Simulation summary

According to Stillinger-Weber (force field), Zn3Cd3TeS3Se2 (space group Cm, monoclinic) has a volume of 24.7 Å3/atom. According to HISS, Ni9TiZrY (space group R3m, rhombohedral) has a volume of 12.9 Å3/atom. At the DFT-PBEsol level, Pt3NiTi4Ge4 (space group P-43m, cubic) shows a volume of 16.6 Å3/atom. According to PET-OMat-S (machine-learned potential), Sn2AgAs3 (space group Cc, monoclinic) has a volume of 29.0 Å3/atom. According to rigid-ion Morse (force field), strontium orthogermanate (space group P2_1/m, monoclinic) has a volume of 16.8 Å3/atom. At the DFT-r2SCAN level, In3Al2N4As (space group R3m) shows a volume of 15.7 Å3/atom. At the DFT-r2SCAN level, GaAl3P2As2 (space group P-1, triclinic) shows a volume of 22.2 Å3/atom. According to DFT-r2SCAN, NiFe5Hf6 (space group Immm, orthorhombic) has a volume of 15.3 Å3/atom. At the DFT-PBEsol level, MnScGe (space group P4/nmm, tetragonal) shows a volume of 16.1 Å3/atom. At the DFT-r2SCAN level, SrCaCd2P3 (space group Cm) shows a volume of 23.5 Å3/atom. At the DFT-r2SCAN level, Al2CuAg3 (space group P4mm, tetragonal) shows a volume of 15.5 Å3/atom. At the PET-OMat-S (machine-learned potential) level, CuSrAs (space group P-6m2, hexagonal) shows a volume of 22.9 Å3/atom. At the DFT-PBEsol level, In2AlPBi2 (space group I-4m2, tetragonal) shows a volume of 31.4 Å3/atom. According to rVV10, 2H-VSe2 (space group P63/mmc) has a volume of 20.9 Å3/atom. At the PET-OMat-S (machine-learned potential) level, Al4RuCo5WTi (space group Pmmm, orthorhombic) shows a volume of 12.7 Å3/atom. At the DFT-r2SCAN level, Nb4Ba2LiNaO12 (space group I4/mmm, tetragonal) shows a volume of 13.0 Å3/atom.